Calculated properties

GeSi4C5 [I-4], -1% uniaxial strain along [110] / GGA-PBEsol / orientationally averaged effective hole mass (harmonic average): 0.490 mₑ / energy relative to the unstrained structure: 1.439 meV per atom / tension-positive uniaxial stress: -3.789 GPa
AlIn3O6 [R3] / GGA-PBE (remark: doubtful) / orientationally averaged effective hole mass (harmonic average): 2.631 mₑ